Calculations on a (100) film of TiO₂ (titania) (about 9 Å thick, with S for the outermost O) with DFT-PBEsol yield an ionization potential of 6.3 eV.
With PBE+D3(BJ), we obtain for Mg2ZnSi3N6 (Cm) a shear modulus (Hill average) of 87.13 GPa, a Young's modulus (Hill average) of 222.2 GPa, a highest zone-centre vibration of the computed cell of 1036 cm⁻¹ and an energy of mixing from ZnSiN2 and MgSiN2 in the R3m structure of -9.537 meV/atom.
Calculations on Si (elemental silicon) (C2/m) with DFT-PBE yield a computed band gap of 0.3 eV. Experimentally, Si (diamond structure, Fd-3m) has a band gap of 1.1 eV (0 K).
Calculations on a (001)-oriented surface of cadmium arsenide CdAs (Pbca) (8.0 Å film) with DFT-HSE06 yield an ionization potential of 5.0 eV.
Calculations on a (001)-oriented bcc elemental iron surface (Im3̄m) (9.9 Å film) with DFT-PBE (remark: doubtful) yield a density of states within about 0.2 eV of the Fermi level of 1.113 states/eV per atom and a spin polarisation near the Fermi level of -17.24 %.
With PBE+D3(BJ), we obtain for Sb₂S₃ (antimony(III) sulfide) (C2/m) a lattice constant a of 14.01 Å, a lattice constant b of 3.796 Å, a lattice constant c of 9.002 Å, a density of 4.734 g/cm³, a mean distance to the nearest neighbour of 2.514 Å and a β of the conventional cell of 95.64 °. Measurements on Sb2S3 (stibnite, Pnma) find a density of 4.63 g/cm³ (calculated from X-ray cell).
With vdW-DF-cx, we obtain for a (001) film of AgCl (about 11 Å thick, with K for the outermost Ag) an electron affinity of 1.7 eV.
With DFT-PBE, we obtain for a (101̄0)-oriented surface of Li-Mg compound LiMg₂ (R32) (6.3 Å film) a work function of 3.3 eV.
Calculations on a (010)-oriented surface of cadmium copper germanide CdCuGe (Ima2) (12.7 Å film) with DFT-PBEsol yield a density of states within about 0.2 eV of the Fermi level of 0.422 states/eV per atom.
Calculations on Ti₄CN₃ (C2/m) with DFT-PBEsol yield a volume of 9 Å³ per atom.
Calculations on a (001)-oriented surface of anhydrite II (calcium sulphate) (10.5 Å film) with DFT-r2SCAN yield an electron affinity of 1.1 eV.
Calculations on a sheet of NbSTe (R3m) (1 layer) with PBE+D3(BJ) (remark: doubtful) yield a work function of 4.9 eV.
Calculations on FeAsS (P21/c) with DFT-PBE yield a computed smallest direct gap of 0.909 eV. As measured, FeAsS (P21/c) has a band gap of 0.78 eV.
Calculations on a (001)-oriented surface of LaYO₃ (lanthanum yttriate) (C2/m) (5.7 Å film) with DFT-HSE06 yield a computed band gap of 4.5 eV.
With SevenNet-l3i5 (machine-learned potential), we obtain for Hf2ZrNbO8 (C222) a volume of 14 Å³ per atom.
With PBE+D3, we obtain for the aluminum indium nitride Al₃InN₄ (Pm3̄m) a highest zone-centre vibration of the computed cell of 750.7 cm⁻¹ and an energy of mixing from AlN and InN in the Fm-3m structure of 293.1 meV/atom.
Calculations on a neutral magnesium vacancy defect in MgO (magnesia) (Fm3̄m) (32-atom cell, Mg-rich) with DFT-PBE yield a defect formation energy of 8.2 eV.
With vdW-DF-C09, we obtain for a sheet of GaS (gallium monosulfide) (R3̄m) (2 layers) a cleavage energy of 0.4 J/m².
Calculations on lead at the aluminum position (next to 4 As) in Al₄PAs₃ (Pmm2) (1 in 16) with DFT-PBEsol yield a substitution energy of 2.1 eV.
Calculations on the hafnium zirconium nitride Hf₃Zr₅N₈ (P6̄m2) with DFT (LDA) yield a lattice constant a of 3.129 Å and a lattice constant c of 21.57 Å.
With MACE-MPA-0 (machine-learned potential), we obtain for Na₄O₁₂IBr₃ (R3) a transverse speed of sound in a polycrystal of 2.083 km/s and an elastic Debye temperature of 271.5 K.
Calculations on a (110)-oriented CaF2-type nickel disilicide surface (9.5 Å film) with DFT-PBE yield a work function of 4.8 eV. As measured, NiSi2 (Fm-3m) has a work function of 5.03 eV.
With DFT-PBEsol, we obtain for Ta2WMo2 (I4mm) a density of states within about 0.4 eV of the Fermi level of 0.512 states/eV per atom, a shear modulus (Hill average) of 108.9 GPa, a Young's modulus (Hill average) of 287.1 GPa, an elastic constant C11 of 454.0 GPa, an elastic constant C12 of 162.4 GPa and an elastic constant C13 of 172.1 GPa.
With HSE06@PBE, we obtain for a sheet of Ge₂CO₂ (I4̄m2) (1 layer) an ionization potential of 8.5 eV.